DFT results

- Po3Bi2, isolated sheet, two monolayers in the same orientation, polonium above polonium: HSE06+D3 ionization energy 4.9 eV
- SnGeTe2, isolated sheet: r2SCAN+rVV10 (remark: doubtful) ionization energy 4.9 eV
- SnHgSe2, sheet: r2SCAN+rVV10 (remark: doubtful) ionization energy 4.9 eV
- GaSe, isolated sheet, two monolayers in the same orientation, selenium above selenium: LDA ionization energy 5.8 eV
- MgSnSi2O6, sheet, two layers, parallel, Sn over Mg: r2SCAN+D3(BJ) (remark: doubtful) ionization energy 2.6 eV
- GaAlSeS, isolated sheet, two monolayers stacked with a 180° twist, selenium above sulfur: HISS (remark: doubtful) ionization energy 5.7 eV
- WSTe, isolated sheet, parallel-stacked bilayer, S on top of W: r2SCAN (remark: doubtful) ionization energy 3.1 eV
- LuOBr, sheet, two layers, parallel, Br over Lu: HISS+SOC ionization energy 8.2 eV
- Te2As2S, isolated sheet, two monolayers stacked with a 180° twist, tellurium above sulfur: r2SCAN+D3(BJ) ionization energy 4.9 eV
- HfSSe, sheet, two layers, turned 180°, Se over S: rev-vdW-DF2 (remark: doubtful) ionization energy 5.9 eV
- NiO2, isolated sheet, bilayer, 0° twist, O over deeper-lying O: LDA ionization energy 8.1 eV
- SiS2, isolated sheet, bilayer, one layer rotated by 180°, S directly above S: LDA ionization energy 6.6 eV
- CdBr2, isolated sheet, two monolayers stacked with a 180° twist, bromine above cadmium: PBEsol+D3 ionization energy 7.3 eV
- Sb2S2Te, sheet, two layers, parallel, S over S: HSE06+D3 ionization energy 6.1 eV
- GeP, sheet, two layers, turned 180°, P over Ge: r2SCAN+D3(BJ) (remark: doubtful) ionization energy 5.4 eV
- ZrSeHI, sheet: r2SCAN (remark: doubtful) ionization energy 4.7 eV
- Sc2Se3, isolated sheet, bilayer, 0° twist, Se over deeper-lying Se: WC ionization energy 6.3 eV
- CaMgSbI, isolated sheet, parallel-stacked bilayer, I on top of Ca: HSE06+D3 ionization energy 5.6 eV
- Sb2SSe2, sheet, two layers, parallel, Se over S: MGGAC ionization energy 5.5 eV
- NpO2F2, sheet: PBEsol+U+SOC ionization energy 9.3 eV
- SiP, isolated sheet, parallel-stacked bilayer, P on top of Si: HSE06+D3 ionization energy 6.0 eV
- VSe2H, isolated sheet, parallel-stacked bilayer, Se on top of V: r2SCAN ionization energy 5.7 eV
- PbZnSeTe, isolated sheet, two monolayers stacked with a 180° twist, selenium above tellurium: LDA (remark: doubtful) ionization energy 5.6 eV